Formula	Functional	Remark	Hole barrier [eV]
crystalline NbTiC2 in contact with amorphous HfO2	r2SCAN with HSE06 band edges	a learned potential made the glass; doubtful	3.731
crystalline NbYC2 on amorphous HfO2	r2SCAN with HSE06 band edges	a learned potential made the glass; doubtful	4.431